Computed values

r2SCAN+rVV10 gives rhombohedral intermetallic Mo6Ni7(10-11) surface [R-3m, #166] (8.0 Å film) a vacuum work function of 4.54 eV.

HISS gives neutral antisite Ba on the Sr sublattice in triclinic BaSr2CrF8 (barium strontium chromium fluoride) [P-1, #2] (36-atom cell) a theoretical maximum bandgap in the neighbourhood of the Fermi energy of 5.783 eV, a theoretical electronic gap between occupied and empty levels of 5.783 eV, a total magnetization of the cell of 12 μ_B and a maximum spin magnetic moment on a single atom of 3.313 μ_B.

HSE06 predicts that rhombohedral Cs4MgP2 (cesium magnesium phosphide) [R-3m, #166] has a theoretical VBM–CBM gap of 1.13 eV.

HSE06 predicts that orthorhombic Rb2RhCo2S4 (rubidium rhodium cobalt sulfide) [Fmmm, #69] has a theoretical maximum bandgap in the neighbourhood of the Fermi energy of 1.602 eV, a theoretical electronic gap between occupied and empty levels of 1.602 eV and a maximum spin magnetic moment on a single atom of 1.210 μ_B.